Simulation summary

GaO3Sc in R3c, No. 161
functional: DFT-PBEsol
static dielectric constant: 18.0

(10-10) As6Ga5In surface in P31m, No. 157, d_slab = 6.1 Å
functional: DFT-PBEsol
electron affinity: 4.50 eV

BaO3Se in P21/m, No. 11
functional: MACE-MPA-0+D3(BJ) (machine-learned potential)
volume: 17.8 Å³/atom

I3La in R-3, No. 148, two-dimensional crystal, 1L nanosheet
functional: PBE+D3(BJ)
ionization potential: 6.79 eV

ZrTi3N4 in Pm-3m, Mo substituting for Zr, 1 in 4
functional: LAK
remark: doubtful: it includes the strain energy of another functional's geometry
substitution energy: 2.70 eV

AlAs3Ga2 in Imm2, No. 44
functional: PBE+D3(BJ)
remark: doubtful: it includes the strain energy of another functional's geometry
formation energy: -0.33 eV/atom

(101) Pb2Rh surface in I4/mcm, No. 140, d_slab = 8.9 Å
functional: DFT-r2SCAN
density of states within about 0.2 eV of the Fermi level: 0.565 states/eV per atom

Ru2CuAl6 in C2/m, (100) surface, 8.4 Å film
functional: DFT-r2SCAN
density of states within about 0.2 eV of the Fermi level: 0.335 states/eV per atom

GeSnTe2 in R3m, No. 160
functional: DFT-PBEsol
lattice constant a: 4.296 Å
lattice constant c: 42.90 Å
density: 6.491 g/cm³
mean distance to the nearest neighbour: 2.960 Å
shortest distance between two atoms: 2.890 Å

Cd2Mg2S3Se in Cmmm, No. 65, I at the Se position, 1-in-4 doping, with -1% equibiaxial strain parallel to (010), a {001} plane of the underlying tetragonal lattice
functional: revTPSS
computed widest gap near the Fermi level: 0.324 eV
computed gap between filled and empty levels: 0.000 eV

Hg2K, (110)-oriented slab, approximately 11 Å thick, with Cd on the outermost Hg sites
functional: DFT-PBEsol
remark: doubtful
density of states within about 0.2 eV of the Fermi level: 0.464 states/eV per atom

(010) AlLi4O6Ta surface in Amm2, No. 38, d_slab = 5.2 Å
functional: vdW-DF-C09
electron affinity: 2.10 eV

PtSeTe in P3m1, neutral Pt vacancy, 27-atom cell, from the pure elements
functional: DFT-PBEsol
formation energy: 2.03 eV

(001) Pd surface, d_slab = 7.8 Å
functional: DFT-PBE
density of states within about 0.2 eV of the Fermi level: 2.184 states/eV per atom

InGaSSe in P3m1, sheet, 4 layers
functional: PBE+D3(BJ)
remark: doubtful
electron affinity: 4.79 eV

Al3GaO6 in R3
functional: DFT-PBE
volume: 9.1 Å³/atom

AlInN4Sc2 in C2/m, No. 12, Pb at the Sc position, 1 out of 8
functional: DFT (LDA)
remark: doubtful: the moment doesn't fit the electron count, so bands are partly filled on this k-mesh
net spin moment of the cell: 0.803 μB
largest spin moment on one atom: 0.156 μB

Br5Cl3Ta2 in Cm, No. 8, neutral Br vacancy defect (site 2 of 3), supercell of 30 atoms
functional: DFT-HSE06
computed widest gap near the Fermi level: 1.000 eV
computed gap between filled and empty levels: 0.617 eV
net spin moment of the cell: 1 μB
largest spin moment on one atom: 0.326 μB

Bi2Sb2Se3Te3 in Cm, No. 8, two-dimensional crystal, 1L nanosheet
functional: PBE+D3(BJ)
remark: doubtful
electron affinity: 4.79 eV

C5Ge18Sn in P31m, No. 157
functional: SevenNet-l3i5 (machine-learned potential)
remark: doubtful: it relaxed to a cell whose proportions differ from the given one's by over 8%
formation energy: 0.43 eV/atom

Co3Fe2Ni3 in P-4m2, No. 115
functional: PET-OMat-S (machine-learned potential)
elastic constant C44: 138.0 GPa

rutile O2Ti in P42/mnm, No. 136
functional: DFT (LDA)
remark: doubtful: it includes the strain energy of another functional's geometry
formation energy: -3.45 eV/atom
expt.: formation enthalpy = -944 kJ/mol (rutile, 298 K)

Si5Sn3 in P-43m, No. 215
functional: GFN1-xTB (tight binding)
shear modulus (Hill average): 25.41 GPa
Young's modulus (Hill average): 68.27 GPa
highest zone-centre vibration of the computed cell: 436.2 cm⁻¹
energy of mixing from Si and Sn in the Fd-3m structure: 145.1 meV/atom
Poisson's ratio (Hill average): 0.343
Vickers hardness (empirical estimate): 3.837 GPa

CdS3SeZn3 in Cm, No. 8, Sb at the Se position, +1.6% biaxial strain in the (001) plane (indexed on the ordered cell), 1 in 4
functional: DFT-PBE
substitution energy: 2.29 eV